Calculated properties

| compound | symmetry | case | functional | result |
|---|---|---|---|---|
| rock-salt strontium telluride | - | +3.6% biaxial strain parallel to (111), zero out-of-plane strain | PBEsol | mean distance to the nearest neighbour 3.383 Å; shortest distance from Sr to its first shell of neighbours 3.383 Å; longest distance from Sr to its first shell of neighbours 3.383 Å |
| MgB2 (magnesium diboride) | P6/mmm | in the unit cell of YB2 | PBEsol | mean distance to the nearest neighbour 2.156 Å; mean distance from the Mg site to its 12 nearest neighbours 2.688 Å |
| CaNi2Ge2 | I4/mmm | on the lattice of CaPd2Ge2 | PBEsol | mean distance to the nearest neighbour 2.578 Å; mean distance from the Ni site to its 4 nearest neighbours 2.394 Å |
| fcc iridium | Fm-3m | under +5.4% shear between [001] and [110] | PBEsol | mean distance to the nearest neighbour 2.657 Å; shortest distance from Ir to its first shell of neighbours 2.657 Å; longest distance from Ir to its first shell of neighbours 2.760 Å |
| ordered GaP0.5Sb0.5 | P3m1 | in the unit cell of Ga2PAs | PBEsol | mean distance to the nearest neighbour 2.340 Å; mean distance from the Sb site to its 4 nearest neighbours 2.491 Å |
| TiVC2 | P-4m2 | on the lattice of TiSiC2 | PBEsol | mean distance to the nearest neighbour 1.940 Å; mean distance from the V site to its 4 nearest neighbours 1.916 Å |
| rutile stannic oxide | - | +4.5% biaxial strain parallel to (001), zero out-of-plane strain | PBEsol | mean distance to the nearest neighbour 2.098 Å; shortest distance from Sn to its first shell of neighbours 2.098 Å; longest distance from Sn to its first shell of neighbours 2.180 Å |
| RbN3 (rubidium azide) | P4/mmm | +3% biaxial strain parallel to (100), zero out-of-plane strain | r2SCAN | mean distance to the nearest neighbour 1.680 Å; shortest distance from N to its first shell of neighbours 1.183 Å; longest distance from N to its first shell of neighbours 1.183 Å |
| B2AsSb | P-4m2 | +3.6% biaxial strain parallel to (001), zero out-of-plane strain | PBEsol | mean distance to the nearest neighbour 2.193 Å; shortest distance from B to its first shell of neighbours 2.166 Å; longest distance from B to its first shell of neighbours 2.273 Å |
| PbS | Fm-3m | on the lattice of PbSe | PBEsol | mean distance to the nearest neighbour 3.049 Å; mean distance from the S site to its 6 nearest neighbours 3.049 Å |
| fluorite-type PtSn2 | - | +3% [111] uniaxial strain, lateral dimensions fixed | PBEsol | mean distance to the nearest neighbour 2.811 Å; shortest distance from Pt to its first shell of neighbours 2.811 Å; longest distance from Pt to its first shell of neighbours 2.864 Å |
| SnGeSSe | R3m | +3% biaxial strain in the (0001) plane, other dimensions held | PBEsol | mean distance to the nearest neighbour 2.753 Å; shortest distance from Sn to its first shell of neighbours 2.772 Å; longest distance from Sn to its first shell of neighbours 3.153 Å |